DFT results

We ran DFT-r2SCAN on Sc₂BiAs [No. 194] and found that its number of electrons in occupied 3d states per Sc atom is 1.8, its centroid of the occupied Sc 3d PDOS (EF = 0) is -2.30 eV, its number of electrons in occupied 6s states per Bi atom is 1.7, its centroid of the occupied Bi 6s PDOS (EF = 0) is -10.79 eV, its number of electrons in occupied 6p states per Bi atom is 3.9 and its centroid of the occupied Bi 6p PDOS (EF = 0) is -2.28 eV.